Computed values

Within r²SCAN-L, Pt6Zn2N [Fm-3m] is found to have an E_form of 0.02 eV/atom.
Within PET-MAD-S 1.6 (machine-learned potential), Ag2CuAl [P4mm] (remark: doubtful: it relaxed to a cell whose proportions differ from the given one's by over 8%) is found to have an E_form of -0.04 eV/atom.
Within LDA, Ga2Al2As3Sb [Cmm2] is found to have an E_form of -0.33 eV/atom.
Within optB88-vdW, ZrNbBi [I4/mmm] is found to have an E_form of -0.19 eV/atom.
NiAsSe [Pmn21] was studied in TM, where its E_form equals -0.31 eV/atom.
Cu2SnO2 [C2/c] was studied in r2SCAN, where its E_form equals -0.82 eV/atom.
Within HSE06, In3Ga4SbAs6 [Cm] is found to have an E_form of -0.36 eV/atom.
Within LDA, Pb2Sc2STe4 [R3m] (remark: doubtful: it includes the strain energy of another functional's geometry) is found to have an E_form of -0.78 eV/atom.
Ta2WAl [P4/mmm] was studied in optB88-vdW, where its E_form equals -0.11 eV/atom.
Rh3PdGa2 [P2/m] was studied in HSE06, where its E_form equals -0.62 eV/atom.
CaAg2Sn [P4/mmm] was studied in r2SCAN, where its E_form equals -0.23 eV/atom.
Within MACE-MPA-0 (machine-learned potential), ZrGa2 [Cmcm] is found to have an E_form of -0.52 eV/atom.
TaGe [I41/amd] was studied in PET-MAD-S 1.6 (machine-learned potential) (remark: doubtful: it relaxed to a cell whose proportions differ from the given one's by over 8%), where its E_form equals -0.04 eV/atom.
Ba2Lu2O5 [P4/mmm] was studied in optB88-vdW (remark: doubtful: it includes the strain energy of another functional's geometry), where its E_form equals -3.41 eV/atom.
Within rVV10, CaHfTiPt2 [I-4m2] (remark: doubtful: it includes the strain energy of another functional's geometry) is found to have an E_form of -0.79 eV/atom.